First-principles data

Within harmonic transition-state theory on optB88-vdW//rev-vdW-DF2, the reaction Ru(Me-amd)(CO)2* → Ru(Me-amd)(CO)* + CO* on Ru(10-15) (Me-amd: N,N'-dimethylacetamidinate) (remark: the same calculation in rev-vdW-DF2 missed its lab check on barriers) is found to have a log10 of the rate constant of the forward reaction in s⁻¹ at 200 °C of 12.4, a log10 of the rate constant of the forward reaction in s⁻¹ at 300 °C of 12.5, a log10 of the rate constant of the forward reaction in s⁻¹ at 400 °C of 12.6 and a log10(k_rev/s⁻¹) at 300 °C, per site at unit coverages of 11.9. monoclinic P21/c ZrO₂ co-doped with Y (9.38%) and V (9.38%) on the cation sublattice (zero stress, one Zr₂₆Y₃V₃O₆₄ special quasirandom structure (SQS)) was studied in r2SCAN+rVV10, where its effective coordination number of yttrium equals 6.5, its average bond distance of Y to its bonded neighbors equals 2.246 Å, its effective coordination number of zirconium equals 6.4, its average bond distance of Zr to its bonded neighbors equals 2.131 Å, its effective coordination number of vanadium equals 4.4 and its average bond distance of V to its bonded neighbors equals 1.816 Å. Ca-doped wurtzite ZnO with Ca on 25% of cation sites (zero stress, one Zn₃₆Ca₁₂O₄₈ SQS supercell, coherent switching path through the planar layered-hexagonal structure) was studied in GGA-PBEsol (remark: the same calculation in r2SCAN+rVV10 missed its lab check; real films switch at far lower fields), where its forward intrinsic coercive field (maximum-slope estimate from the switching path) equals 12.9 MV/cm and its backward-switching intrinsic Ec, from the steepest gradient of the energy–polarization path equals 11.4 MV/cm. Within RPBE//r2SCAN+rVV10, the etch reaction LaF3(s) + 2 CH4(g) → LaF(CH3)2(g) + 2 HF(g) of LaF₃ (bulk) (P-3c1) (remark: only r2SCAN+rVV10 has a lab check's verdict) is found to have an overall reaction energy per atom removed of 7.98 eV. P_C-Cᵢ in 4H-SiC (4H polytype, +1 charge state, C1 symmetry) was studied in PBEsol at r2SCAN's lattice, where its bond length r(C–C) in the defect center equals 1.478 Å. An O atom (bonded to 1 Ga and 3 Zn; 3.51 Å from the defect) at an O vacancy (charge 0; the missing O was bonded to 2 In and 2 Zn; nearest metals In at 1.5 Å, Zn at 2.3 Å, In at 2.3 Å, Zn at 3.3 Å and Ga at 3.4 Å) in low-density amorphous InGaZnO₄ (5.24 g/cm³) was studied in r²SCAN (remark: such values missed their lab check; a learned potential made the glass), where its ¹⁷O quadrupolar coupling constant C_Q equals -3.26 MHz and its η (EFG) equals 0.08. Within HSE06 on r2SCAN geometries, an In atom (neighbours O at 2.08, 2.10, 2.23, 2.30, 2.33 and 2.52 Å; nearest metal Zn at 3.13 Å; 3.67 Å from the defect) at an O vacancy (charge +1; the missing O was bonded to 2 In and 2 Zn; nearest metals In at 2.3 Å, In at 2.3 Å, Zn at 2.7 Å, Zn at 3.1 Å and In at 3.7 Å) in amorphous In-Ga-Zn oxide (In:Ga:Zn = 2:1:2) (remark: not checked against measurements; a learned potential made the glass; it may ionize in a larger cell; this method's Ga and In couplings were 30 to 70% too small in two measured radicals; the isotropic part lacks core polarization; this form is never the stable one in HSE06) is found to have an isotropic ¹¹⁵In HFCC of 196 MHz, a principal value of A(¹¹⁵In) with the smallest magnitude of 194 MHz, a middle eigenvalue of the In-115 hyperfine matrix (ordered by magnitude) of 195 MHz and a ¹¹⁵In HFCC (largest-magnitude principal component) of 199 MHz. Within a collision-limit estimate on PBE0-D3(BJ), the gas-phase reaction ZnHF → ZnF + H (remark: not checked against measurements) is found to have an upper-limit estimate of log10(k∞ / s⁻¹) at T = 200 °C of -19.3, an upper-limit estimate of log10(k∞ / s⁻¹) at T = 300 °C of -13.1 and an upper-limit estimate of log10(k∞ / s⁻¹) at T = 400 °C of -8.7.